gaseous AsF2Br, name: bromodifluoroarsine by G0W0@ωB97X-D3(BJ)//ωB97X-D3(BJ) => BE of occupied level 7 (levels counted from the highest, degeneracies grouped) 16.6 eV, BE of occupied level 8 (levels counted from the highest, degeneracies grouped) 17.4 eV
gaseous NI3, name: nitrogen triiodide by G0W0@ωB97X-D3(BJ)//ωB97X-D3(BJ) => BE of occupied level 7 (levels counted from the highest, degeneracies grouped) 19.6 eV
gaseous Si(OH)(OEt)3, name: triethoxy(hydroxy)silane by G0W0@ωB97X-D3(BJ)//ωB97X-D3(BJ) => BE of occupied level 7 (levels counted from the highest, degeneracies grouped) 13.2 eV, BE of occupied level 8 (levels counted from the highest, degeneracies grouped) 13.2 eV, BE of occupied level 9 (levels counted from the highest, degeneracies grouped) 13.3 eV, BE of occupied level 10 (levels counted from the highest, degeneracies grouped) 13.7 eV, BE of occupied level 11 (levels counted from the highest, degeneracies grouped) 13.7 eV, BE of occupied level 12 (levels counted from the highest, degeneracies grouped) 14.5 eV
gaseous Ge(OH)(iPr-amd), name: (N,N'-diisopropylacetamidinato)(hydroxo)germanium by G0W0@ωB97X-D3(BJ)//ωB97X-D3(BJ) => BE of occupied level 7 (levels counted from the highest, degeneracies grouped) 12.4 eV, BE of occupied level 8 (levels counted from the highest, degeneracies grouped) 12.6 eV, BE of occupied level 9 (levels counted from the highest, degeneracies grouped) 13.0 eV, BE of occupied level 10 (levels counted from the highest, degeneracies grouped) 13.6 eV, BE of occupied level 11 (levels counted from the highest, degeneracies grouped) 13.8 eV, BE of occupied level 12 (levels counted from the highest, degeneracies grouped) 13.8 eV